Simulation summary

CoCp2 adsorbed on bare C54-TiSi2(001), coverage 0.64 per nm², intact by r2SCAN+rVV10 (remark: partly dissociated, with a bond stretched by over 18%; the thin slab distorts; the surface is metastable, as it has a lower form) => Bader net charge on the adsorbed molecule or its fragments -1.49 e, adsorption-induced work function change -0.09 eV, size of the Hirshfeld-partitioned spin moment on the adsorbed species 0.00 μB
HNEt2 adsorbed on bare TiN(100), molecularly adsorbed at 0.86 per nm² by r2SCAN+rVV10 => Bader net charge on the adsorbed molecule or its fragments -0.01 e, adsorption-induced work function change -0.64 eV
CO on CH-precovered Ir(111) (3.9 CH/nm²), 1.03 nm² of surface per periodic cell by rev-vdW-DF2 => net adsorbate charge (Bader partitioning of the electron density) -0.14 e, work function change upon adsorption, ΔΦ 0.16 eV, harmonic ν_max of the adsorbate 1987 cm⁻¹
TiCl4 adsorbed on hydroxylated monoclinic ZrO2(-111), with 2.3 terminal OH, 2.3 bridging OH and 2.3 H2O per nm², coverage 0.75 per nm², intact by r2SCAN+rVV10 (remark: partly dissociated, with a bond stretched by over 18%; a bond of the surface opens) => Bader net charge on the adsorbed molecule or its fragments -0.32 e, vacuum level shift upon adsorption 0.74 eV
Mo(CH3NCH2) adsorbed on Mo(110) by rev-vdW-DF2 => net adsorbate charge (Bader partitioning of the electron density) -0.60 e, work function change upon adsorption at one adsorbate per 1.12 nm² -0.76 eV, harmonic ν_max of the adsorbate 3011 cm⁻¹
RhF* on I-precovered Rh(111), 4.0 I nm⁻², 1.01 nm² of surface per periodic cell by rev-vdW-DF2 => net adsorbate charge (Bader partitioning of the electron density) -0.24 e, work function change upon adsorption, ΔΦ 0.54 eV, harmonic ν_max of the adsorbate 527 cm⁻¹
cyclo[CH2CH2CHCHCH2CHCHCH] adsorbed on Cu(111) by rev-vdW-DF2 => net adsorbate charge (Bader partitioning of the electron density) -0.21 e, work function change upon adsorption at one adsorbate per 0.9 nm² -0.84 eV, harmonic ν_max of the adsorbate 3048 cm⁻¹
CH2CCHC(CH2)O–ScSi(010) adsorption system (scandium/silicon surface termination, Miller indices in the c < a < b setting) by rev-vdW-DF2 => net adsorbate charge (Bader partitioning of the electron density) -1.91 e, work function change upon adsorption at one adsorbate per 1.16 nm² 0.67 eV, harmonic ν_max of the adsorbate 3110 cm⁻¹
H2S adsorbed on an α-cristobalite SiO2(101) slab carrying 4.9 Si-H per nm², molecularly adsorbed at 0.61 per nm² by r2SCAN+rVV10 => Bader net charge on the adsorbed molecule or its fragments 0.01 e, vacuum level shift upon adsorption 0.18 eV
Ta(CO) adsorbed on Si-terminated TaSi2(10-12) by rev-vdW-DF2 (remark: the surface itself rearranges) => net adsorbate charge (Bader partitioning of the electron density) -0.79 e, work function change upon adsorption at one adsorbate per 1.53 nm² -0.02 eV, harmonic ν_max of the adsorbate 973 cm⁻¹
CH2CCH adsorbed on the Ni/Si-terminated NiSi(111) surface by rev-vdW-DF2 => net adsorbate charge (Bader partitioning of the electron density) -1.91 e, work function change upon adsorption at one adsorbate per 1.16 nm² -0.38 eV, harmonic ν_max of the adsorbate 3112 cm⁻¹
Al(Me-amd)(CH3) adsorbed on Ru(0001), Me-amd: N,N'-dimethylacetamidinate by rev-vdW-DF2 => net adsorbate charge (Bader partitioning of the electron density) 0.24 e, work function change upon adsorption at one adsorbate per 1.02 nm² -0.98 eV, harmonic ν_max of the adsorbate 3039 cm⁻¹
XeF2 on fluorinated α-Al2O3(0001) with 15.3 bridging F/nm², molecularly adsorbed at 0.73 per nm² by r2SCAN+rVV10 => Bader net charge on the adsorbed molecule or its fragments 0.01 e, vacuum level shift upon adsorption 0.01 eV
EtSH adsorbed on hydroxylated anatase TiO2(001), with 4.7 terminal OH per nm², coverage 0.78 per nm², intact by r2SCAN+rVV10 (remark: the real surface's reconstruction is left out) => Bader net charge on the adsorbed molecule or its fragments 0.13 e, vacuum level shift upon adsorption -0.47 eV
HF adsorption complex on an isolated two-dimensional WSe2 single layer, molecularly adsorbed at 0.66 per nm² by r2SCAN+rVV10 => Bader net charge on the adsorbed molecule or its fragments -0.04 e, vacuum level shift upon adsorption 0.35 eV
surface-bound CoH on silicon-terminated CoSi2(111) by rev-vdW-DF2 => net adsorbate charge (Bader partitioning of the electron density) -0.45 e, work function change upon adsorption at one adsorbate per 1.12 nm² -0.14 eV, harmonic ν_max of the adsorbate 1350 cm⁻¹
HF/Ag(111), clean surface, molecularly adsorbed at 0.87 per nm² by r2SCAN+rVV10 => Bader net charge on the adsorbed molecule or its fragments -0.06 e, adsorption-induced work function change 0.27 eV
H2O2 on H-terminated Si0.5Ge0.5(100)-(2×1), with one H per dimer atom, molecularly adsorbed at 0.82 per nm² by r2SCAN+rVV10 (remark: one random arrangement of the alloy; at best metastable, as a reacted form is lower in r2SCAN+rVV10) => Bader net charge on the adsorbed molecule or its fragments -0.05 e, vacuum level shift upon adsorption 0.09 eV
CH3F on amorphous HfO2 with 6.7 OH/nm², molecularly adsorbed at 0.84 per nm² by r2SCAN+rVV10 (remark: one small patch, and a learned potential made the glass) => Bader net charge on the adsorbed molecule or its fragments -0.01 e, vacuum level shift upon adsorption -0.19 eV
InMe3 adsorbed on amorphous Si3N4 with 4.3 NH2 and 4.3 NH per nm², coverage 0.86 per nm², intact by r2SCAN+rVV10 (remark: one small patch, and a learned potential made the glass; the surface is metastable, as it has a lower form; at best metastable, as a reacted form is lower in r2SCAN+rVV10) => Bader net charge on the adsorbed molecule or its fragments -0.09 e, vacuum level shift upon adsorption 0.76 eV
SiMe2Cl2 adsorbed on a free monolayer of MoS2, molecularly adsorbed at 0.72 per nm² by r2SCAN+rVV10 => Bader net charge on the adsorbed molecule or its fragments 0.00 e, vacuum level shift upon adsorption -0.44 eV
AlMe2Cl adsorbed on bare hexagonal La2O3(0001), molecularly adsorbed at 0.83 per nm² by r2SCAN+rVV10 => Bader net charge on the adsorbed molecule or its fragments 0.02 e, vacuum level shift upon adsorption 0.65 eV
TaNI2 adsorbate on an ε-TaN(10-11) slab with N termination by rev-vdW-DF2 (remark: some starts fell apart, so it may be short-lived) => net adsorbate charge (Bader partitioning of the electron density) -0.94 e, work function change upon adsorption at one adsorbate per 1.12 nm² 0.32 eV, harmonic ν_max of the adsorbate 719 cm⁻¹
SiBr2N(CH3)2 adsorbed on Si-terminated hexagonal MoSi2(10-11) by rev-vdW-DF2 => net adsorbate charge (Bader partitioning of the electron density) -0.50 e, work function change upon adsorption at one adsorbate per 1.07 nm² -0.38 eV, harmonic ν_max of the adsorbate 3051 cm⁻¹
CH3NC(CH3)NCH adsorbed on Ru/Si-terminated CsCl-type RuSi(110) by rev-vdW-DF2 => net adsorbate charge (Bader partitioning of the electron density) -0.89 e, work function change upon adsorption at one adsorbate per 0.97 nm² -1.38 eV, harmonic ν_max of the adsorbate 3052 cm⁻¹
BF2 on the (110) surface of tungsten by rev-vdW-DF2 => net adsorbate charge (Bader partitioning of the electron density) -0.51 e, work function change upon adsorption at one adsorbate per 1.14 nm² 0.18 eV, harmonic ν_max of the adsorbate 1196 cm⁻¹
CH3F adsorbed on Si(111)-(1×1)-H with monolayer H termination of the top Si atoms, molecularly adsorbed at 0.87 per nm² by r2SCAN+rVV10 => Bader net charge on the adsorbed molecule or its fragments -0.02 e, vacuum level shift upon adsorption -0.30 eV